DFT results

With r2SCAN with semicore states, we obtain for an O atom (bonded to 3 Ga at 1.86 to 1.93 Å) in a-InGaZnO4 (cooling rate 3 K/ps) (defect-free, melt-quenched sample 2) (remark: such values missed their lab check; a learned potential made the glass) a ¹⁷O quadrupolar coupling constant C_Q of 6.37 MHz.